First-principles data

Mo substituting for V in Hf3Ti2VN6 (P3m1) (1 in 4) was studied in BEEF-vdW, where its N(E) within ~0.4 eV of E_F equals 0.407 states/eV per atom.